First-principles data

formula	symmetry	system	method	remark	result
w-AlN	-	substitutional antimony on the aluminum site (SbAl), q = +2, defect density 1×10²⁰ cm⁻³, without phonon-carrier scattering, orientational average	r²SCAN + T-matrix and Boltzmann transport	this method missed its lab check on dopants that give free carriers; the defect's scattering is probably a little low	relative reduction in κ_ph (300 K) 63 %; increase in thermal resistivity at room temperature 5.0 m K/kW
a free-standing (110) film of 8 cation layers cut from polar orthorhombic (Pca21) HfO2	-	polar axis c, bare	r²SCAN+rVV10	not checked against measurements	average surface M–O_2c bond length 2.00 Å; average Bader charge of 2-fold coordinated surface O -1.26 e; average surface M–O_3c bond length 2.10 Å; average Bader charge of 3-fold coordinated surface O -1.31 e
initially bare GaN(10-10), after replacing 3.0 N per nm² by 3 Cl each	-	0.99 nm² cell	r²SCAN+rVV10	a rebuilt layer, which a real surface needn't reach	mean Bader charge of lifted surface Ga bonded to 3 Cl from the added atoms, before modification 1.55 e; mean Bader charge of lifted surface Ga bonded to 3 Cl from the added atoms, after modification 1.66 e
Ru(0001), with a quarter layer of O in hcp hollows (2×2)	-	O atom (in O2; bonded to O, and to 2 Ru of the surface) of reacted O3 (split into O (on Ru) and O2 (on Ru)), coverage 0.99 per nm²	r²SCAN on r²SCAN+rVV10 geometries	other products may be lower	initial-state Bader charge of O (no core hole) -0.42 e; q_Bader(O) with the core hole (hole charge included) -0.35 e; Bader electrons gained by the adsorbate upon core-hole creation (overestimates the charge transfer) 0.85
gas-phase dissociative electron attachment e⁻ + Hf(vinyl)4 → Hf(vinyl)3⁻ + C2H3	-	-	ωB97M-V//ωB97X-D3(BJ)	not checked against measurements	thermodynamic threshold energy at 0 K 3.48 eV
gaseous CoCl2(PH3)	-	-	r²SCAN-D4//PBE0-D3(BJ)	-	energy of the broken-symmetry doublet relative to the quartet 24.1 kJ mol⁻¹
gas-phase reaction CH3CH2SH + Si(NH2)(OSiH3)3 → NH3 + Si(OSiH3)3(SCH2CH3)	-	second reactant: a molecular model of an amino group on oxide; surface modeled: silicon oxynitride	transition-state theory with Eckart tunneling on r²SCAN-D4//ωB97X-D3(BJ)	not checked against measurements	base-10 logarithm of the limiting high-pressure rate constant k_∞ in cm³ molecule⁻¹ s⁻¹ at 100 °C -30.9; base-10 logarithm of the limiting high-pressure rate constant k_∞ in cm³ molecule⁻¹ s⁻¹ at 200 °C -28.1; base-10 logarithm of the limiting high-pressure rate constant k_∞ in cm³ molecule⁻¹ s⁻¹ at 300 °C -26.2; base-10 logarithm of the limiting high-pressure rate constant k_∞ in cm³ molecule⁻¹ s⁻¹ at 400 °C -24.8
Lu4Rh7Ge6	Im-3m, no. 229	relaxed using the r2SCAN functional	HSE06 + Boltzmann transport with a constant mean free path	the same calculation in r2SCAN missed its lab check; the mean Hall coefficient's sign depends on the scattering that is assumed	normal Hall coefficient at 295 K (low field, negative for n-type conduction) 3.25 ×10⁻¹⁰ m³/C
zinc-blende GaAs	F-43m	O on As's site next to a vacancy of Ga, charge 0, spin 1, about Cs symmetry, nucleus: As with 4 Ga at 2.45 to 2.47 Å, 4.09 Å from the atom with the most spin, mean of 2 alike	HSE06	the isotropic part lacks core polarization; in a test radical the isotropic part was over 25% off the all-electron value	isotropic part of the ⁷⁵As hyperfine interaction 7.31 MHz; b(⁷⁵As) (anisotropic hf term, A∥ = a + 2b) 7.13 MHz
the gas-phase ion-pair formation e⁻ + Mo(CO)4(OH2) → Mo(CO)3(OH2)⁻ + CO⁺ + e⁻	-	-	r²SCAN-D4//ωB97X-D3(BJ)	not checked against measurements	thermodynamic threshold energy at 0 K 14.49 eV
the gas-phase dissociative ionization e⁻ + MgCl(OtBu) → Mg(OtBu) + Cl⁺ + 2 e⁻	-	-	ωB97M-V//ωB97X-D3(BJ)	not checked against measurements	thermodynamic threshold energy at 0 K 17.87 eV
Si-N bond breaking by H2O (H3PO4-assisted, aqueous, Si3N4 cluster model SiF3-NH2)	-	3 additional explicit water molecules, 1 M etchant, associative pathway, not the lowest path found	PBE0-D3(BJ)/SMD//B3LYP-D4	this method missed its lab check; ωB97M-V's Si-N barriers are far below those from measured etch rates	ΔG‡(25 °C, largest rise from reactants or any earlier minimum) 62.2 kJ mol⁻¹
H-transfer step from adsorbed CH3CH to the Rh(111) surface, CH3CH* → CH2CH* + H*	-	-	r²SCAN+rVV10//rev-vdW-DF2	not checked against measurements; the slab's lower magnetic state isn't used	reaction energy with each species adsorbed separately -0.17 eV
(111)-oriented CoSi2 with a bare surface ending in the atomic planes Si, Co, Si	-	surface Co atom (bonded to 6 Si, and to O and Mo of the adsorbate; 0.5 Å below the adsorbate-free surface's top heavy atom; one of 2 alike) beside intact adsorbed MoO2Cl2, adsorption density 0.91 nm⁻²	PBEsol ΔSCF on r²SCAN+rVV10 geometries	its lab check passed, but had no case like this; partly dissociated, with a bond stretched by over 18%; its calibration, in a metal, may not carry over	Fermi-referenced Co 2p3/2 XPS binding energy calibrated to a single measured peak 778.53 eV
gas-phase dissociative ionization e⁻ + RhCp(C2H4) → RhCp⁺ + C2H4 + 2 e⁻	-	-	ωB97M-V//ωB97X-D3(BJ)	not checked against measurements	thermodynamic threshold energy at 0 K 8.22 eV
interstitially incorporated K in amorphous Nb2O5	-	charge q = +1, average of all cells	DD-PBE0 on r²SCAN geometries	not checked against measurements; a learned potential made the glass	migration barrier over 10 Å from the lowest-energy site 2.47 eV
neutral Li atom interacting with a neutral Ca atom in vacuum	-	energies in the center-of-mass system, classical scattering by the repulsive branch of the lowest state identified	scalar-relativistic LDA	not checked against measurements	transport cross-section σ_tr at E = 100 eV 1.70 Å²; transport cross-section σ_tr at E = 300 eV 0.757 Å²; transport cross-section σ_tr at E = 1000 eV 0.287 Å²; transport cross-section σ_tr at E = 3000 eV 0.0959 Å²
RuSi	Pm-3m, no. 221	isolated 0.82 nm thick (110) slab, thickness 4 ML, temperature 300 K, current direction [1-10]	PBEsol on rescaled r²SCAN geometries	not checked against measurements	ballistic conductance per unit width at E − E_F = -0.2 eV 6.83 G₀/nm; ballistic conductance per unit width at E − E_F = -0.1 eV 6.85 G₀/nm; ballistic conductance per unit width at E − E_F = +0.1 eV 6.21 G₀/nm; ballistic conductance per unit width at E − E_F = +0.2 eV 5.82 G₀/nm
hydrogenated amorphous carbon (a-C:H, 36 at.% H, C96H54 cell)	-	one Kr atom, closest guest–host pair Kr···H at 2.14 Å, in one cell's bottleneck centred 1.64 Å from the nearest atom of the glass without the guest	rev-vdW-DF2 on r²SCAN+rVV10 geometries	not checked against measurements; the glass is a bond-switching model	activation energy for permeation, from the gas phase to the top of the easiest path through the glass 2.40 eV; percolation barrier for diffusion through the glass, measured from the deepest site 2.79 eV
wurtzite-structure GaN containing 2.08 at.% lithium and 4.17 at.% titanium relative to total cations	-	unstressed, disorder represented by a single Ga45Ti2LiN48 quasirandom cell	HSE06	the same calculation in r2SCAN+rVV10 missed its lab check	in-plane optical dielectric constant (perpendicular to c) 5.20; optical dielectric constant along the c-axis 5.35
fcc Ir	-	substitutional aluminum (AlIr)	RPBE	the same calculation in PBEsol missed its lab check	relaxation volume -0.6 Å³; rate of change of formation energy with (111) in-plane biaxial tensile strain 18 meV/%; ∂E_form/∂ε for [100] uniaxial loading with free lateral relaxation, tensile strain positive 5 meV/%
gas-phase proton-transfer reaction SiH2I2 + N2H4 → SiH2INHNH2 + HI	-	-	ωB97M-V//ωB97X-D3(BJ)	-	ΔH_rxn at 298 K 8.5 kJ mol⁻¹; molar Gibbs energy change on reaction at 100 °C and a pressure of 1 bar 11.4 kJ mol⁻¹; molar Gibbs energy change on reaction at 200 °C and a pressure of 1 bar 11.9 kJ mol⁻¹; molar Gibbs energy change on reaction at 300 °C and a pressure of 1 bar 12.3 kJ mol⁻¹; molar Gibbs energy change on reaction at 400 °C and a pressure of 1 bar 12.5 kJ mol⁻¹
monocation [CuI(H2O)4]⁺ in water solution	-	square pyramidal, doublet	ωB97M-V/SMD//B3LYP-D4 with 12 explicit outer waters	-	total outer-water charge (IAO) 0.50 e
hydroxylated m-ZrO2(-111) with 4.5 bridging OH/nm²	-	reaction O-H* + MoCl5 → O-MoCl4* + HCl at a full inhibitor layer of (dimethylamino)trimethylsilane (bound by SiMe3(NMe2) + H* → SiC3H9* + C2H7N; 3.0 per nm²), 10 Pa gas pressure, 1.33 nm² cell	transition-state theory on rev-vdW-DF2//r²SCAN+rVV10	not checked against measurements; a surface atom is drawn up, over an unknown barrier; from a constrained structure, not a true saddle; other bonds change too; with estimated vibrations	log10 of the site-normalised net rate (s⁻¹) at 250 °C, parallel reactions not considered -22.5; log10 of the site-normalised net rate (s⁻¹) at 400 °C, parallel reactions not considered -17.6; log10 of the site-normalised net rate (s⁻¹) at 550 °C, parallel reactions not considered -14.4